DFT results

* Al13Os4 (#2), neutral vacant Al site (VAl) (site 4 of 7), calculated in a cell of 34 atoms: DFT (PBE) mean outward shift of the defect site's first shell of neighbours -0.125 Å, largest shift of a host atom 0.569 Å
* Li2NbBiO6 (R-3), neutral Li vacancy, 40-atom cell: DFT (PBEsol) mean outward shift of the defect site's first shell of neighbours 0.108 Å, largest shift of a host atom 0.110 Å
* Rb4AgFeF8 (#12), neutral Ag antisite on the Rb site (AgRb) (site 2 of 2), calculated in a cell of 28 atoms: DFT (PBEsol) (remark: not the ground state) mean outward shift of the defect site's first shell of neighbours -0.020 Å, largest shift of a host atom 0.693 Å
* Al2NP (#160), neutral vacant P site (VP), calculated in a cell of 28 atoms: DFT-LDA mean outward shift of the defect site's first shell of neighbours -0.229 Å, largest shift of a host atom 0.362 Å
* In3Ga2As5 (Cm), neutral Ga-on-In antisite (site 3 of 3), 30-atom cell: DFT (PBE) mean outward shift of the defect site's first shell of neighbours -0.137 Å, largest shift of a host atom 0.141 Å
* ordered Si2.5Ge1.5C (#160), neutral vacant C site (VC) (site 2 of 2), calculated in a cell of 30 atoms: DFT (PBEsol) mean outward shift of the defect site's first shell of neighbours -0.212 Å, largest shift of a host atom 1.386 Å
* Ti4CN3 (#65), neutral vacant Ti site (VTi) (next to 2 C and 4 N), calculated in a cell of 32 atoms: DFT (PBE) mean outward shift of the defect site's first shell of neighbours 0.059 Å, largest shift of a host atom 0.089 Å
* ordered Hf0.5Ti0.5N (#123), neutral vacant Ti site (VTi), calculated in a cell of 32 atoms: DFT (PBE) mean outward shift of the defect site's first shell of neighbours 0.095 Å, largest shift of a host atom 0.100 Å
* WMoSeTe3 (#156), neutral vacant W site (VW), calculated in a cell of 24 atoms: rev-vdW-DF2 mean outward shift of the defect site's first shell of neighbours -0.085 Å, largest shift of a host atom 0.311 Å
* LaAg2 (#227), neutral Ag antisite on the La site (AgLa), calculated in a cell of 24 atoms: DFT (PBEsol) mean outward shift of the defect site's first shell of neighbours -0.044 Å, largest shift of a host atom 0.270 Å
* In5GaN6 (#156), neutral vacant In site (VIn) (site 2 of 5), calculated in a cell of 36 atoms: DFT (PBEsol) mean outward shift of the defect site's first shell of neighbours 0.195 Å, largest shift of a host atom 0.262 Å
* Be5Hf (#191), neutral Be antisite on the Hf site (BeHf), calculated in a cell of 54 atoms: DFT (PBE) mean outward shift of the defect site's first shell of neighbours -0.038 Å, largest shift of a host atom 0.237 Å
* In2NP (#160), neutral vacant P site (VP), calculated in a cell of 28 atoms: DFT (PBEsol) mean outward shift of the defect site's first shell of neighbours -0.194 Å, largest shift of a host atom 0.404 Å
* ordered Ge1.5Si1.5N4 (#146), neutral vacant N site (VN) (next to 1 Ge and 2 Si), calculated in a cell of 28 atoms: DFT-LDA mean outward shift of the defect site's first shell of neighbours -0.059 Å, largest shift of a host atom 0.310 Å
* ordered NbS1.5Se0.5 (#187), neutral vacant Nb site (VNb) (site 1 of 3), calculated in a cell of 36 atoms: PBE+D3(BJ) mean outward shift of the defect site's first shell of neighbours -0.090 Å, largest shift of a host atom 0.090 Å
* PdNiSi2 (Pmn21), neutral Ni vacancy, 32-atom cell: DFT (PBE) mean outward shift of the defect site's first shell of neighbours -0.031 Å, largest shift of a host atom 0.126 Å
* MoReS3Se (P3m1), neutral Re vacancy, 24-atom cell: PBE+D3(BJ) mean outward shift of the defect site's first shell of neighbours -0.101 Å, largest shift of a host atom 0.160 Å
* TaAsO5 (#62), neutral As antisite on the Ta site (AsTa), calculated in a cell of 28 atoms: DFT (PBE) mean outward shift of the defect site's first shell of neighbours -0.092 Å, largest shift of a host atom 0.354 Å
* ZrNi4Zn (#216), neutral vacant Zr site (VZr), calculated in a cell of 24 atoms: DFT (PBEsol) mean outward shift of the defect site's first shell of neighbours -0.066 Å, largest shift of a host atom 0.330 Å
* indium gallium zinc oxide (#160), neutral vacant O site (VO) (next to 1 Ga and 3 In), calculated in a cell of 28 atoms: DFT-LDA mean outward shift of the defect site's first shell of neighbours -0.017 Å, largest shift of a host atom 0.089 Å
* GaAlN2 (Cm), neutral Ga vacancy (site 2 of 3), 36-atom cell: DFT (PBEsol) mean outward shift of the defect site's first shell of neighbours 0.171 Å, largest shift of a host atom 0.195 Å
* CuAu-ordered Ga2PAs (P-4m2), neutral As-on-Ga antisite, 32-atom cell: DFT (PBEsol) mean outward shift of the defect site's first shell of neighbours 0.131 Å, largest shift of a host atom 0.194 Å
* alpha-hafnium metal, neutral Hf vacancy (VHf), calculated in a cell of 36 atoms: DFT (PBE) mean outward shift of the defect site's first shell of neighbours -0.012 Å, largest shift of a host atom 0.032 Å
* In4NPAs2 (#160), neutral vacant As site (VAs) (site 1 of 2), calculated in a cell of 32 atoms: r2SCAN meta-GGA mean outward shift of the defect site's first shell of neighbours -0.159 Å, largest shift of a host atom 0.287 Å
* CoPtNi (#107), neutral Pt antisite on the Co site (PtCo), calculated in a cell of 27 atoms: DFT (PBEsol) mean outward shift of the defect site's first shell of neighbours 0.056 Å, largest shift of a host atom 0.132 Å
* In2GaAlO6 (R3), neutral Ga-on-Al antisite, 40-atom cell: DFT (PBE) mean outward shift of the defect site's first shell of neighbours 0.057 Å, largest shift of a host atom 0.069 Å
* GeSi2N4 (#11), neutral vacant N site (VN) (site 1 of 4), calculated in a cell of 28 atoms: DFT (PBEsol) mean outward shift of the defect site's first shell of neighbours -0.058 Å, largest shift of a host atom 0.131 Å
* Li2TaNbO6 (R3), neutral Ta-on-Nb antisite, 40-atom cell: DFT (PBE) mean outward shift of the defect site's first shell of neighbours 0.000 Å, largest shift of a host atom 0.041 Å
* Ru3Ir5 (#38), neutral vacant Ru site (VRu) (site 2 of 3), calculated in a cell of 32 atoms: r2SCAN meta-GGA mean outward shift of the defect site's first shell of neighbours -0.015 Å, largest shift of a host atom 0.035 Å
* In2AlAs3 (#119), neutral vacant In site (VIn), calculated in a cell of 30 atoms: DFT (PBE) mean outward shift of the defect site's first shell of neighbours -0.339 Å, largest shift of a host atom 0.434 Å
* Cd6SSe5 (P3m1), neutral Cd vacancy (site 6 of 6), 36-atom cell: DFT (PBEsol) mean outward shift of the defect site's first shell of neighbours -0.246 Å, largest shift of a host atom 0.304 Å
* ScAl3O6 (R3), neutral O vacancy (site 2 of 2), 40-atom cell: DFT (PBE) mean outward shift of the defect site's first shell of neighbours -0.044 Å, largest shift of a host atom 0.113 Å